Calculations on the model's 64 N atoms bonded to four Ga in the GaN in a stack of Si3N4/GaN(1-100) with PBEsol on HSE06 geometries (remark: atoms' shifts narrowly missed their lab check; one small model of the interface) yield a mean initial-state N 1s binding-energy shift (relative to the mean line inside the GaN) of -0.03 eV, a lowest initial-state N 1s binding-energy shift (relative to the mean line inside the GaN) of -0.48 eV and a highest initial-state N 1s binding-energy shift (relative to the mean line inside the GaN) of 0.19 eV.
Calculations on the model's 4 N atoms bonded to three Al and one Ga in the Al0.25Ga0.75N in a stack of Al2O3/Al0.25Ga0.75N(0001) with PBEsol on HSE06 geometries (remark: atoms' shifts narrowly missed their lab check; one small model of the interface; the glass has partly ordered) yield a mean initial-state N 1s binding-energy shift (relative to the mean line inside the Al0.25Ga0.75N) of -0.42 eV, a lowest initial-state N 1s binding-energy shift (relative to the mean line inside the Al0.25Ga0.75N) of -0.53 eV and a highest initial-state N 1s binding-energy shift (relative to the mean line inside the Al0.25Ga0.75N) of -0.36 eV.
Calculations on the model's 126 N atoms bonded to three B in the h-BN in a stack of h-BN on monolayer MoS2 with PBEsol on HSE06+D3(BJ) geometries (remark: atoms' shifts narrowly missed their lab check; one small model of the interface) yield a mean initial-state N 1s binding-energy shift (relative to the mean line inside the h-BN) of 0.01 eV, a lowest initial-state N 1s binding-energy shift (relative to the mean line inside the h-BN) of -0.01 eV and a highest initial-state N 1s binding-energy shift (relative to the mean line inside the h-BN) of 0.04 eV.
Calculations on the model's 15 N atoms bonded to two Al and two Ga in the Al0.25Ga0.75N in a stack of Si3N4 on the polar faces of Al0.25Ga0.75N with PBEsol on HSE06 geometries (remark: atoms' shifts narrowly missed their lab check; one small model of the interface) yield a mean initial-state N 1s binding-energy shift (relative to the mean line inside the Al0.25Ga0.75N) of -0.25 eV, a lowest initial-state N 1s binding-energy shift (relative to the mean line inside the Al0.25Ga0.75N) of -0.35 eV and a highest initial-state N 1s binding-energy shift (relative to the mean line inside the Al0.25Ga0.75N) of -0.07 eV.